DFT results

1. Al-site-doped AlN (P63mc, [Ga]/([Ga]+[Al]) = 2.78%, N_Ga = 1.3×10²¹ cm⁻³), periodic arrangement of neutral dopant atoms, cell size and shape as in the undoped r2SCAN bulk: DFT-r2SCAN (remark: not checked against measurements) direction-averaged linear strain of the lattice at zero stress 0.094 %, stress-free strain along c 0.147 %, in-plane lattice strain (⊥ c) on relaxing the cell 0.068 %, relative change in lattice parameter per unit dopant concentration 0.71 Å^3, computed ΔE_g from dopant-induced strain only -0.022 eV
2. unsupported 8-cation-layer Hf0.5Zr0.5O2 (011) slab cleaved from the monoclinic P21/c phase, Hf and Zr on alternating planes, each surface covered with 3 NH3 per 38 Å² cell: r2SCAN+rVV10 (remark: not checked against measurements; sensitive to the arrangement of H) absolute vacuum-level difference between the two surfaces 0.07 eV, Δ(E_vac − E_VBM) relative to the bare film (bulk VBM, mean of the two faces) -1.89 eV
3. 4H-SiC(000-1) (top C atoms each bonded to one H) after replacing 12.2 H/nm² with F, periodic surface cell, 0.98 nm² in area: r2SCAN+rVV10 (remark: a rebuilt layer, which a real surface needn't reach; on the hexagonally stacked one of this polytype's two terraces; this method missed its lab check on level shifts) vacuum level shift relative to the unmodified surface, referenced to the electrostatic potential deep in the slab 4.35 eV
4. amorphous In-Ga-Zn oxide (In:Ga:Zn = 2:1:2), Zn atom (bonded to 4 O; 3.77 Å from the defect) at interstitial H (charge +1; as a hydroxyl; nearest metals Zn at 2.4 Å, Zn at 2.5 Å, Zn at 2.5 Å, In at 2.6 Å and In at 3.0 Å): HSE06 on r2SCAN geometries (remark: such values missed their lab check; a learned potential made the glass; includes a lasting rearrangement of the glass) zinc-67 quadrupolar coupling C_Q 21.1 MHz
5. tetragonal rutile tin dioxide, tin-site indium, charge 0, spin 1/2, about Cs symmetry, nucleus: Sn with 6 O at 2.01 to 2.17 Å, 2.17 Å from the atom with the most spin: DD-PBE0 on HSE06 geometries (remark: the isotropic part lacks core polarization) isotropic component of the tin-119 hyperfine tensor 102 MHz, anisotropic ¹¹⁹Sn hyperfine coupling constant b (A∥ = a + 2b) 5.42 MHz
6. amorphous indium-zinc oxide (5:1 In:Zn), In atom (bonded to 5 O and 1 H; to 5 O without the defect; 1.82 Å from the defect) at an O vacancy holding one H (charge -1; as H on metal; the missing O was bonded to 3 In; nearest metals In at 1.8 Å, In at 2.1 Å, In at 2.4 Å, In at 3.4 Å and In at 3.6 Å): HSE06 on r2SCAN geometries (remark: such values missed their lab check, which had only other elements; a learned potential made the glass; it may ionize in a larger cell; metals trap two of the electrons, and in HSE06 such forms are almost never as stable as charge +1) ¹¹⁵In quadrupolar coupling constant C_Q -134 MHz
7. gas-phase ion-pair formation e⁻ + La(vinyl)3 → La(vinyl)2⁺ + C2H3⁻ + e⁻: ωB97M-V//ωB97X-D3(BJ) (remark: not checked against measurements) thermodynamic threshold (T = 0 K) 7.47 eV
8. Ru(C2H5)Cp(CO)2 adsorbed on Ru(10-15) precovered with 4.1 C2H5 per nm², slab area 1.69 × 10⁻¹⁴ cm² per cell: rev-vdW-DF2 minimum Ru-Ru bond length between adsorbate and surface 2.67 Å, closest C(ads)–Ru(surf) contact 1.94 Å, closest H(ads)–Ru(surf) contact 1.80 Å, closest O(ads)–Ru(surf) contact 2.25 Å, maximum Ru–C bond distance in the adsorbate 2.29 Å, d(C–H) in the adsorbate 1.22 Å